trigonal CoTiS2 in #162 by PBEsol (remark: doubtful) → bulk modulus 106 GPa
tetragonal ZnPtIrTa in #119 by PET-OMat-S (machine-learned potential) → bulk modulus 232 GPa